First-principles data

vdW-DF2 gives Co2Fe [C2/c] ([010] axis strained uniaxially by +2.4%) a magnetization M of 1.88 μB/atom.
mBEEF predicts that BaLaCoO4 [I4mm] has a magnetization M of 0.39 μB/atom.
DFT-PBEsol predicts that NiCN2 [R-3m] (-3% biaxial strain in the (0001) plane) has a magnetization M of 0.00 μB/atom.
DFT (r2SCAN) predicts that WCo3AlCu [I4/mmm] has a magnetization M of 0.22 μB/atom.